Simulation summary

Crystal	Space group	Case	Theory	Remark	Result
surface-bound Al(N(CH<sub>3</sub>)<sub>2</sub>)2(Me-amd) on Al<sub>3</sub>Sc(111) terminated by both aluminum and scandium atoms	-	Me-amd: N,N'-dimethylacetamidinate	detailed balance with unit sticking on r²SCAN+rVV10//rev-vdW-DF2	the same calculation in rev-vdW-DF2 missed its lab check on binding energies	log10 k<sub>des</sub> (s⁻¹) at 200 °C 1.6; log10 k<sub>des</sub> (s⁻¹) at 300 °C 5.0; log10 k<sub>des</sub> (s⁻¹) at 400 °C 7.3
the reaction Al(CH3)2Cl* → Al(CH3)2* + Cl* on Al-terminated Al3Ta(110)	-	-	harmonic transition-state theory on r²SCAN+rVV10//rev-vdW-DF2	the same calculation in rev-vdW-DF2 missed its lab check on barriers; the saddle is mainly another motion than the bond's breaking	decadic logarithm of the forward rate coefficient in s⁻¹ at 200 °C 6.5; decadic logarithm of the forward rate coefficient in s⁻¹ at 300 °C 7.6; decadic logarithm of the forward rate coefficient in s⁻¹ at 400 °C 8.4; log10(k<sub>rev</sub>/s⁻¹) at 300 °C, per site at unit coverages 11.5; log10 of the reactive sticking coefficient at 300 °C 0.0
the reaction CHOH* → COH* + H* on Al-terminated γ-TiAl(110)	-	-	r²SCAN+rVV10//rev-vdW-DF2	the same calculation in rev-vdW-DF2 missed its lab check; the slab's lower magnetic state isn't used	forward activation barrier from the adsorbed reactant 0.28 eV
Σ3 (111)[1-10] symmetric tilt grain boundary of CsCl-structured NiAl with substitutional Mn on Ni sites	-	1.76 solutes per nm² of boundary	LDA + Landauer transport	the same calculation in r2SCAN missed its lab check on pure metals' clean boundaries; what a magnetic solute adds depends strongly on the functional; may not be converged	RA_↑ 1.51 fΩ m²; specific resistance for spin-down electrons 2.44 fΩ m²
alpha-quartz silicon(IV) oxide	P3<sub>2</sub>21, #154	F<sub>O</sub>–V<sub>Si</sub>, charge 0, C1 symmetry, local vibrational mode: the highest of 2, mainly a stretch of O-O, in a phonon gap	r2SCAN meta-GGA	its lab check passed, but had no case like this	change in harmonic vibrational frequency upon ¹⁸O labeling of the ¹⁶O atom of the defect -16.0 cm⁻¹; harmonic ¹⁶O → ¹⁸O isotope shift for an O atom 1.48 Å from the defect O atom -23.9 cm⁻¹
amorphous InGaZnO4 (cooled at 3 K/ps)	-	O atom (bonded to 2 In and 2 Ga; to 1 In and 2 Ga without the defect; 3.20 Å from the defect) at an O vacancy (charge +2; the missing O was bonded to 1 In, 1 Ga and 1 Zn; nearest metals Ga at 2.2 Å, In at 2.3 Å, Zn at 2.3 Å, Zn at 2.7 Å and Zn at 3.2 Å)	r2SCAN meta-GGA	such values missed their lab check; a learned potential made the glass; the sign means little, as η is near 1	C_Q(¹⁷O) 2.72 MHz; asymmetry η<sub>Q</sub> of the quadrupole coupling tensor 0.94
monoclinic zirconium(IV) oxide	-	Pt<sub>Zr</sub> center, ground-state structure at each charge state q	DD-r²SCAN	not checked against measurements	(+/0) CTL above the VBM 1.21 eV; pressure coefficient of ε(+1/0) − E<sub>V</sub> -8 meV/GPa; pressure dependence of the (+1/0) level depth below E<sub>C</sub>, d(E<sub>C</sub> − E<sub>T</sub>)/dP 10 meV/GPa
aminated m-HfO<sub>2</sub>(001) surface with bridging NH<sub>2</sub> and bridging OH coverages of 3.8 and 3.8 nm⁻², respectively	-	C atom (in C2H3O2; bonded to 2 O and C) of reacted acetic acid (split into C2H3O2 (on Hf) and H (on N)), at a coverage of 0.95/nm²	r²SCAN+rVV10	the surface is metastable, as it has a lower form; other products may be lower	shortest C-O bond distance 1.22 angstrom; maximum C–O bond length 1.33 angstrom; C-C bond distance 1.50 angstrom; perpendicular height above the outermost heavy atom of the adsorbate-free substrate 1.3 angstrom
Pd–Pb pair (neutral atoms, isolated)	-	lowest of the calculated electronic states	scalar-relativistic r²SCAN	-	excitation energy from the lowest to the next electron configuration found at 2.4 Å 0.43 eV
PtAl<sub>2</sub> (platinum dialuminide)	Fm-3m, #225	C substituting for Al in an off-center position	LAK + defect scattering theory	not checked against measurements	dilute-limit defect resistivity per at.% 8.65 μΩ cm per at.%
gaseous sulfur tetrafluoride (SF4)	-	S atom (bonded to 4 F), isolated molecule	r²SCAN ΔSCF on r²SCAN+rVV10 geometries	-	sulfur 2p3/2 ionisation energy referred to the vacuum level and calibrated against one measured line 177.40 eV; S 2p3/2 core-level shift with respect to S bound to 2 H atoms in gaseous H<sub>2</sub>S 7.20 eV; S 2p3/2 XPS shift due to initial-state effects, relative to S with 2 bonded H neighbors in H<sub>2</sub>S vapor 7.00 eV; S 2p3/2 final-state shift (screening part only) vs. S bonded to 2 H in H<sub>2</sub>S(g) 0.20 eV
wurtzite ZnO	-	(0001) film at +1% biaxial strain, uniform polarization reversal through the layered hexagonal structure	RPA@r²SCAN on r²SCAN+rVV10 geometries	not checked against measurements	ferroelectric switching energy barrier 222.1 meV per formula unit
RhSi (rhodium monosilicide)	Pnma, #62	-	RPBE	not checked against measurements	square of the intraband plasma energy along the a axis 1.29 eV²; (ħω_p,b)² 10.8 eV²; squared Drude plasma frequency (ħω_p)² along c 4.99 eV²
amorphous Ga-Zn oxide (Ga:Zn = 5:1)	-	O atom (bonded to 4 Ga; 3.27 Å from the defect) at an O vacancy (charge +2; the missing O was bonded to 2 Ga and 1 Zn; nearest metals Ga at 2.0 Å, Zn at 2.4 Å, Ga at 2.9 Å, Ga at 3.0 Å and Ga at 3.1 Å)	r2SCAN meta-GGA	such values missed their lab check; a learned potential made the glass; includes a lasting rearrangement of the glass	C_Q(¹⁷O) 2.93 MHz; asymmetry η<sub>Q</sub> of the quadrupole coupling tensor 0.57
Al	Fm-3m	Cu-S pair (Cu on Al's site and S off-centre on a vacant Al site), 108-site supercell, 4.10 Å apart, on lattice sites 4.88 Å apart, sharing 2 host neighbours, S beside 3 Al	r2SCAN meta-GGA	-	d<sub>min</sub>(S-Al) 2.38 angstrom; off-center displacement of S 0.70 angstrom
a Si dangling bond (backed by two Si and one Ge) near the interface of nitrided SiO2 on Si0.75Ge0.25(110) strained to Si	-	0.6 Å into the Si0.75Ge0.25 from interface 1, total charge 0, reaction: Si• + H2 → Si-H + H	r²SCAN+rVV10	one path at one site in one model; the released atom ends up bonded, not free; the same calculation in HSE06 missed its lab check	energy of the initial state with respect to the neutral dangling bond plus free H<sub>2</sub> 0.16 eV; relative energy of the transition state (zero: separated neutral dangling bond and H<sub>2</sub> gas molecule) 1.12 eV; final-state energy relative to the isolated neutral dangling bond and gas-phase H<sub>2</sub> 0.45 eV; reaction energy for infinitely separated reactants and products 1.21 eV